formula, system, functional, remark, "shortest Zn-Mo distance (adsorbate Zn, surface Mo) [Å]", "shortest C-Mo distance (adsorbate C, surface Mo) [Å]", "shortest H-Mo distance (adsorbate H, surface Mo) [Å]", max. Zn-C bond length (adsorbate) [Å], C–C bond length in the adsorbate [Å], d_C–H of the adsorbed species [Å]
Zn(C2H5)2 on O/Mo(110) at an O precoverage of 10.7 atoms/nm², 1.12 nm² cell, rev-vdW-DF2, an adsorbed state may be short-lived; the layer has a lower arrangement that the search missed, 2.75, 2.41, 2.06, 2.13, 1.52, 1.15